Simulation summary

Q: What does r2SCAN with half a core hole give for an O atom (neighbours Ga at 1.93 Å (which has 6 O), Zn at 1.94 Å (5 O), In at 2.07 Å (5 O)) in amorphous form of InGaZnO4 (no defects, quench #5, broadening = 1 eV, energy calibrated to expt. ZnO peak) (remark: not checked against measurements; a learned potential made the glass)?
A: The σ_peak (O K-edge absorption, 1st of 2 peaks) is 1.15 Mb and the σ_peak (O K-edge, 2nd of 2 peaks) is 0.85 Mb.

Q: What does r2SCAN on HSE06 geometries give for the As–vacancy complex (As_Si–V_O) in quartz (silica) [P3221] (charge 0, spin 1/2, about C1 symmetry, nucleus: O with 2 Si at 1.62 Å, 1.62 Å from the atom with the most spin, the higher in isotropic coupling's size of 2 such)?
A: The quadrupolar coupling constant χ of oxygen-17 is -4.70 MHz and the spin density integrated over the atom's Voronoi cell is 0.069 electrons.

Task: estimate the DD-PBE0 on HSE06 geometries result for the B–Co complex (B_Si–Co_i) in diamond cubic silicon (charge 0, spin 1, about C3v symmetry, nucleus: Si with 1 B at 2.09 Å and 3 Si at 2.39 Å, 4.26 Å from the atom with the most spin).
Answer: spin density integrated over the atom's Voronoi cell -0.001 electrons

Q: What does HSE06 on r2SCAN+rVV10 geometries give for a freestanding nanosheet of polar Pmn2_1-phase HfO2 with (110) faces and 4 cation layers (3.4 x 5.1 x 3.8 Å reference cell for hkl, uncovered surfaces) (remark: not checked against measurements)?
A: The E_surf (mean of both faces) is 1.29 J m-2, the relative energy ΔE referenced to monoclinic P21/c bulk is 605.1 meV per cation, the E_rel of the parent crystal (reference: bulk monoclinic P21/c) is 135.6 meV per cation and the magnitude of the vacuum-level offset between the two faces is 0.00 eV.

Q: What does r2SCAN+rVV10//PBE0-D3(BJ) give for the gas-phase reaction Al(CH3)I2 → AlI + CH3I (remark: not checked against measurements)?
A: The reaction enthalpy Δ_rH at T = 298 K is 279.6 kJ mol⁻¹.

Q: What does r2SCAN give for tetragonal CaGa4 [I4/mmm] (after r2SCAN structural relaxation)?
A: The ballistic conductance per unit area across the (001) plane is 0.193 ×10¹⁵ S/m², the ballistic conductance per unit area across the (100) plane is 0.424 ×10¹⁵ S/m², the ballistic conductance per unit area across the (110) plane is 0.404 ×10¹⁵ S/m², the ballistic conductance per unit area across the (101) plane is 0.398 ×10¹⁵ S/m² and the ballistic conductance per unit area across the (111) plane is 0.392 ×10¹⁵ S/m².

Task: estimate the PBE0-D3(BJ) result for the gas-phase reaction Se(OEt)2 + NH3 → Se(NH2)(OEt) + EtOH (remark: not checked against measurements; the barrier from the reactants' complex may be much higher).
Answer: enthalpy of activation at 298 K (one step, relative to separated reactants) 122.1 kJ mol⁻¹ and activation entropy ΔS‡ at 298 K and 1 bar, elementary step, referenced to the isolated reactants -156 J/(mol K)

Task: estimate the harmonic transition-state theory on r2SCAN+rVV10//rev-vdW-DF2 result for SiIOH* → OH* + SiI* on Ru/Si-terminated RuSi(110) with the CsCl structure (remark: the same calculation in rev-vdW-DF2 missed its lab check on barriers; the saddle has no imaginary mode on a rigid slab).
Answer: decadic logarithm of the forward rate coefficient in s⁻¹ at 200 °C 1.7, decadic logarithm of the forward rate coefficient in s⁻¹ at 300 °C 3.5, decadic logarithm of the forward rate coefficient in s⁻¹ at 400 °C 4.7 and log10 of the site-normalized backward rate constant in s⁻¹ at unit coverages, 300 °C 10.3